1. pristine Cu(111) after an uptake of 6.1 O atoms nm⁻², recoil ejection of O from the surface, kick along the outward normal to the O atom, which has 3 O-Cu bonds to the surface and is outermost, 0.66 nm² cell at 0 K, one trajectory after a recoil of 4.79 eV: r2SCAN molecular dynamics restoring force on the oxygen atom at t = 7.44 fs 4.14 eV/Å, restoring force on the oxygen atom at t = 17.3 fs 2.18 eV/Å, restoring force on the oxygen atom at t = 31.3 fs 1.22 eV/Å, restoring force on the oxygen atom at t = 49.21 fs 0.55 eV/Å, restoring force on the oxygen atom at t = 76.21 fs 0.20 eV/Å
2. aminated m-HfO$_2$(001) bearing 3.8 μ-NH$_2$ and 3.8 μ-OH per nm², recoil ejection of O from the surface, kick along the outward normal to the O atom, which has 3 O-Hf bonds to the surface and lies 2.63 Å below the highest atom, 1.06 nm² cell at 0 K, one trajectory after a recoil of 12.42 eV: r2SCAN molecular dynamics restoring force on the oxygen atom at t = 4.45 fs 2.45 eV/Å, restoring force on the oxygen atom at t = 9.15 fs 3.86 eV/Å, restoring force on the oxygen atom at t = 13.42 fs 4.61 eV/Å, restoring force on the oxygen atom at t = 19.33 fs 4.16 eV/Å, restoring force on the oxygen atom at t = 26.44 fs 1.81 eV/Å, restoring force on the oxygen atom at t = 33.15 fs 1.63 eV/Å